{"formula": "sinoite (Si2N2O)", "case": "complex of a N vacancy and a Si vacancy (VN–VSi), charge 0, spin 1/2, about C1 symmetry, nucleus: Si with 2 O at 1.64 to 1.66 Å and 2 N at 1.76 to 1.80 Å, part of the defect, 3.3 Å from the atom with the most spin", "xc": "r²SCAN on HSE06 geometries", "net spin on the atom (in its Voronoi cell) [electrons]": -0.001}
{"formula": "self-trapped hole center in the peroxide configuration (q = +2) in amorphous In-Ga-Zn oxide (5:1:6 cation ratio)", "case": "within a few Å of an O site at the valence band maximum, originally coordinated to three Zn atoms at 1.87, 1.87 and 1.93 Å, Fermi level at the CBM, referenced to the defect-free film", "xc": "HSE06 (relaxed in HSE06)", "remark": "a learned potential made the glass; not checked against measurements, and a related check on crystals missed; one site in one model", "formation energy (charge +2) [eV]": 2.91}
{"formula": "Al-doped monoclinic HfO2 (P21/c) with Al on 12.5% of cation sites and charge-compensating vacancies on 3.12% of O sites", "case": "coherent with the (001) plane of the polar phase at 0% biaxial strain, in its own most stable orientation, one SQS supercell (Hf28Al4O62)", "xc": "DFT (LDA)", "remark": "not checked against measurements", "shortest edge of the pseudocubic cell [Å]": 4.937, "middle edge of the pseudocubic cell [Å]": 5.133, "longest edge of the pseudocubic cell [Å]": 5.182}
{"formula": "polar orthorhombic HfO2 (space group Pca2_1) with 6.25% of the cations replaced by La and 3.12% by Mo", "case": "zero pressure, single Hf29La2MoO64 SQS realization, uniform (no nucleation or domain walls) switching via Pbcm with through-plane O displacement past the cations", "xc": "DFT (LDA)", "remark": "not checked against measurements", "switching barrier [meV per formula unit]": 147.0, "energy of the reversed state relative to the start, with the dopants left in place [meV per formula unit]": 3.2, "spontaneous polarization (half the charge switched along c) [μC/cm²]": 67.5}
{"formula": "MoO2I2 adsorbed on Mo(110) precovered with 23.2 B per nm²", "case": "1.12 nm² cell", "xc": "rev-vdW-DF2", "shortest bond from adsorbate O to surface B [Å]": 1.38, "longest Mo-I bond length within the adsorbate [Å]": 2.60, "longest Mo-O bond length within the adsorbate [Å]": 1.84}
{"formula": "aqueous cleavage of the As-O bond of As(OH)2-OAs(OH)2 (a cluster model of the native oxide of a III-V compound of As) by HF", "case": "1 M etchant, 3 more waters treated explicitly, associative channel, distinct from the lowest-lying path found", "xc": "PBE0-D3(BJ)/SMD//B3LYP-D4", "remark": "this method missed its lab check", "Gibbs energy barrier at 25 °C (largest rise from the reactants or any minimum reached first) [kJ/mol]": 67.7}
{"formula": "amorphous InGaZnO_x (In/Ga/Zn molar ratio 1/2/1)", "case": "O atom (bonded to 1 In and 2 Ga; 3.19 Å from the defect) at interstitial H (charge +1; as a hydroxyl; nearest metals Ga at 2.4 Å, Ga at 2.4 Å, Ga at 2.7 Å, Ga at 2.8 Å and Ga at 3.2 Å)", "xc": "HSE06 on r²SCAN geometries", "remark": "such values missed their lab check; a learned potential made the glass; includes a lasting rearrangement of the glass", "quadrupole coupling C_Q of ¹⁷O [MHz]": 5.68}
{"formula": "cubic Y2O3", "sg": "Ia-3, No. 206", "case": "Ru replacing Y (RuY), Wyckoff 8a site, 6-fold coordinated by O, mean neighbour distance 2.28 Å", "xc": "DFT-HSE06", "remark": "less sure for a partly filled d or f shell; the carriers may be the host's own; a charge may not be stable; the host's gap may be too narrow", "transition level above valence band (-1/-3) [eV]": 5.16, "transition level below conduction band (-1/-3) [eV]": 0.50}
{"formula": "monoclinic HfO2", "sg": "P21/c, No. 14", "case": "Na replacing Hf (NaHf), net spin moment: 2 μB for charge +1, 1 μB for charge 0", "xc": "DFT-r2SCAN", "remark": "the same atoms are lower as another defect; one charge would lose its carrier to a band", "mass-weighted displacement ΔQ between the charge states (+1/0) [amu^½ Å]": 4.09, "largest displacement of an atom between the charge states (+1/0) [Å]": 0.53}
{"formula": "HfZrO4", "sg": "Cmmm, No. 65", "case": "Er replacing Zr (ErZr)", "xc": "DD-RSH-CAM", "remark": "a lower state may be missing; a further charge may be stable; this method missed its lab check", "lowest stable charge [e]": -1}
{"formula": "CH3CH2CH2* → CH3CHCH2* + H* on the Si-terminated tetragonal MoSi2(112) surface", "xc": "harmonic transition-state theory on optB88-vdW//rev-vdW-DF2", "remark": "the same calculation in rev-vdW-DF2 missed its lab check on barriers; the barrier may be too low, as DFT didn't follow the whole path", "log10 of the forward rate constant in s⁻¹ (200 °C)": -3.8, "log10 of the forward rate constant in s⁻¹ (300 °C)": -0.7, "log10 of the forward rate constant in s⁻¹ (400 °C)": 1.4, "log10 of the backward rate constant in s⁻¹ (300 °C, per site at unit coverages)": 1.4}
{"formula": "hydrogenated amorphous silicon carbide (SiC:H) with 42% H (modelled as Si40C44H60)", "case": "reaction Si-Si + H2 → Si-H + H-Si of one molecule with one Si-Si bond, at one 2.4 Å bond picked as typical, with the attacked Si bonded to 3 C and 1 Si, and the leaving Si to 1 H, 1 C and 2 Si at angles of 106°, 107° and 115° to the bond, at the transition state", "xc": "r²SCAN+rVV10", "remark": "the glass is a bond-switching model; other bonds change too; the highest of 2 saddles; a higher saddle may lie on the way", "imaginary wavenumber with the rest of the glass held still [cm-1]": 717, "distance from the attacked Si to the leaving Si [Å]": 2.90, "distance from the attacked Si to the molecule's attacking H [Å]": 1.97, "distance from the molecule's attacking H to the transferred H [Å]": 1.32, "distance from the leaving Si to the transferred H [Å]": 2.66}
{"formula": "aqueous half-reaction [Sn(H2PO4)(OH)3(H2O)2] + 2 e⁻ ⇌ [Sn(HPO4)(OH)2]²⁻ + 3 H2O", "case": "ligand, in any protonation state: phosphate", "xc": "r²SCAN-D4/SMD//B3LYP-D4 with no outer waters and a literature proton hydration energy", "remark": "the same calculation in ωB97M-V/SMD missed its lab check; the method's mean absolute error on like measurements is 0.26 V", "standard reduction potential vs SHE [V]": -0.15}
{"formula": "rutile (TiO2)", "case": "Ca replacing Ti (CaTi)", "xc": "DFT-r2SCAN", "Bader charge of the Ca atom (defect charge 0) [e]": 1.56, "Bader charge of the Ca atom (defect charge -2) [e]": 1.57}
{"formula": "GaN", "sg": "P63mc", "case": "ordered alloy with In on 1 of 4 Ga sites, wurtzite structure, neutral Ga3InN4 cell of symmetry P3m1, In fills whole (0001) planes, in tension along [0001], other stresses relaxed", "xc": "DFT-r2SCAN", "transverse strain (along [2-1-10], at 1% tensile strain) [%]": -0.2, "transverse strain (along [2-1-10], at 2.5% tensile strain) [%]": -0.5, "transverse strain (along [2-1-10], at 5% tensile strain) [%]": -0.9, "transverse strain (along [2-1-10], at 7.5% tensile strain) [%]": -1.2, "transverse strain (along [2-1-10], at 10% tensile strain) [%]": -1.5, "transverse strain (along [2-1-10], at 12.5% tensile strain) [%]": -1.6}
{"formula": "zinc-blende GaP", "sg": "F-43m", "case": "Co on Ga's site, charge -1, 3 unpaired electrons, no free-carrier scattering, 1e20 defects/cm³", "xc": "PBEsol (partly with r²SCAN force constants) + T-matrix and Boltzmann transport", "remark": "the same calculation in r2SCAN missed its lab check on dopants that give free carriers; the defect's scattering is probably a little low; leaves out scattering by the defect's spin or reorientation; the change in the bonds probably reaches beyond the atoms calculated", "mean phonon-defect scattering rate (0.5 THz) [ns⁻¹]": 0.0023, "mean phonon-defect scattering rate (1 THz) [ns⁻¹]": 0.043, "mean phonon-defect scattering rate (1.5 THz) [ns⁻¹]": 0.29, "mean phonon-defect scattering rate (2 THz) [ns⁻¹]": 1.7, "mean phonon-defect scattering rate (3 THz) [ns⁻¹]": 29}